Simulation summary

crystal  space group  functional  result
tetragonal Sc₂Pd₂Au intermetallic  P4/mbm  r2SCAN meta-GGA  magnitude of e²qQ/h at the Pd site 171 MHz; highest NQR transition frequency for Pd 48.7 MHz
tetragonal scandium manganese platinum silicide Sc₂MnPt₃Si₄  P4̄m2  r2SCAN meta-GGA  magnitude of e²qQ/h at the Mn site 11.9 MHz; highest NQR transition frequency for Mn 3.22 MHz